Simulation summary

DFT-HSE06 run on Zr2Sb [I4/mmm], neutral Zr vacancy (8-fold site), 30-atom cell, Zr-rich (remark: doubtful: it includes the strain energy of another functional's geometry) finished: energy of formation = 1.35 eV
DFT-PBEsol run on iron iridium gallium germanide (Fe4Ir2GaGe) [P-4m2, tetragonal], Zn_Ga, 1 in 4 finished: density of states within about 0.4 eV of the Fermi energy = 0.638 states/eV per atom, spin polarization near the Fermi level = -18.13 %, net μ_spin per cell = 38.94 μ_B, largest atomic spin magnetic moment = 2.806 μ_B
HSE03 run on SrPd4Bi2, (001) film, about 11 Å thick (on the ordered crystal's own axes) finished: theoretical band-gap energy = 0.00 eV
WC run on Zr-Pt-Ag compound ZrPt6Ag [P4/mmm, tetragonal] finished: density of states within about 0.4 eV of the Fermi energy = 0.788 states/eV per atom
TASK run on beryllium zinc selenide (BeZn3Se4) [I-42m, tetragonal], (100) surface plane, 13.8 Å film finished: electron affinity = 4.22 eV
DFT-PBEsol run on tungsten molybdenum vanadium oxide (W2MoVO8) [Cmm2, orthorhombic] finished: density of states within about 0.4 eV of the Fermi energy = 0.403 states/eV per atom, VRH shear modulus G = 130.7 GPa, Hill Young's modulus E_H = 340.4 GPa, Poisson's ratio from the Hill-averaged bulk and shear moduli = 0.302, longitudinal acoustic velocity (polycrystalline average) = 7.418 km/s, S-wave velocity of the polycrystalline material = 3.952 km/s
r²SCAN+SOC run on barium gallium aluminum silicide (Ba2GaAl4Si3) [P-4m2, tetragonal] (remark: doubtful) finished: density of states within about 0.4 eV of the Fermi energy = 0.304 states/eV per atom
DFT (LDA) run on Hg2Cd4Se3Te3 [P3m1, trigonal], neutral Te_Se (site 1 of 3), 36-atom cell, from the pure elements (remark: doubtful: it includes the strain energy of another functional's geometry) finished: energy of formation = 0.11 eV
DFT (LDA) run on V-Cr-Mn compound V2CrMn [Fm-3m, cubic], (110) surface plane, 4.0 Å film (remark: doubtful: it includes the strain energy of another functional's geometry) finished: surface energy γ = 3.45 J/m²
DFT-r2SCAN run on CaMgAl [P-62m], In substituting for Al (next to 6 Ca and 3 Mg), 1 in 9 finished: average distance from the dopant site to its 9 nearest neighbors = 3.181 Å, volume change per atom = 0.698 %
DFT-PBEsol run on Ru-Rh compound RuRh8 [I4/mmm, tetragonal] finished: incompressibility = 301 GPa
DFT-r2SCAN run on zirconium niobium nitride (ZrNb2N3) [R32, rhombohedral], neutral C_i, 48-atom cell, from the pure elements finished: energy of formation = 4.59 eV